DFT results

interstitial-type H defect near the interface of an orthorhombic Hf₀.₅Zr₀.₅O₂(100) layer on non-crystalline SiO₂, 4.1 Å into the orthorhombic Hf0.5Zr0.5O2 from interface 2, bonded to 1 O at charge +1, bonded to 1 Hf + 2 Zr at charge -1 | HSE06 hybrid DFT (remark: one site in one model; a metastable level; the H stays a proton, with its electrons on the stack's own atoms; this method missed its lab check; includes rebonding) | vertical level above valence band of orthorhombic Hf0.5Zr0.5O2 (charge 0 to -1): 5.71 eV | E(q = -1, geometry of q = 0) − E(q = -1, relaxed geometry): 3.13 eV | vertical level above valence band of orthorhombic Hf0.5Zr0.5O2 (charge -1 to 0): 0.43 eV | E(q = 0, geometry of q = -1) − E(q = 0, relaxed geometry): 2.15 eV | mass-weighted structural difference between the equilibrium geometries in charge states 0 and -1: 10.0 amu^½ Å
interstitial-type H defect near the interface of an orthorhombic Hf₀.₅Zr₀.₅O₂(100) layer on non-crystalline Al₂O₃, on the a-Al₂O₃ side, 2.5 Å from interface 2, bonds: 1 O at charge +1, 2 Al at charge -1 | HSE06 hybrid DFT (remark: one site in one model; one charge is only metastable; this method missed its lab check; includes rebonding) | vertical level above valence band of orthorhombic Hf0.5Zr0.5O2 (charge 0 to +1): 0.56 eV | E(q = +1, geometry of q = 0) − E(q = +1, relaxed geometry): 5.51 eV | mass-weighted structural difference between the equilibrium geometries in charge states +1 and 0: 4.5 amu^½ Å